clean Mo(110) surface, reaction MoF6 → MoF4* + F* + F* (in which further bonds part too), supercell area of 1.12 nm²
functional: rev-vdW-DF2//r²SCAN+rVV10
remark: not checked against measurements; other bonds change too
annealed-surface reaction energy, separated reactants to adsorbed products: -5.18 eV

CH3C(O)NCH2* dissociation to CH3C(O)NCH* + H* at the (0001) surface of ruthenium
functional: RPBE//rev-vdW-DF2
remark: not checked against measurements
ΔE_rxn (species adsorbed separately): 0.04 eV